DFT results

Q: What does scalar-relativistic r²SCAN give for an isolated pair of neutral Sc and In atoms (lowest electronic state found, classical scattering by the repulsive part of the potential, Sc striking In at rest, by laboratory energy) (remark: not checked against measurements)?
A: The elastic stopping cross section at 139 eV is 254 eV Å², the elastic stopping cross section at 417 eV is 450 eV Å², the elastic stopping cross section at 1392 eV is 792 eV Å² and the elastic stopping cross section at 4175 eV is 1200 eV Å².

Q: What does scalar-relativistic r²SCAN give for a pair of neutral Cu and Re atoms in vacuum (lowest electronic state found, classical scattering by the repulsive part of the potential, Re striking Cu at rest, by laboratory energy) (remark: not checked against measurements)?
A: The elastic stopping cross section at 393 eV is 626 eV Å², the elastic stopping cross section at 1179 eV is 1220 eV Å², the elastic stopping cross section at 3930 eV is 2370 eV Å² and the elastic stopping cross section at 11791 eV is 4030 eV Å².